DFT results

first intermediate in the wet H₂O₂ etch of Y₂O₃, cleaving the Y-O bond of the cluster model YF₂(H₂O)-OY(OH)₂(H₂O) in aqueous solution with the O-O bond of H₂O₂ retained, 3 further explicit waters, etchant at 1 mol/L, a path on which the metal first binds the new group; at this point: with the bond whole and a new group other than water on the metal
functional: ωB97M-V/SMD//B3LYP-D4
Wiberg index of the scissile Y–O bond to the leaving group: 0.45
IAO partial charge of the central Y: 1.47 e
leaving-oxygen IAO charge: -0.85 e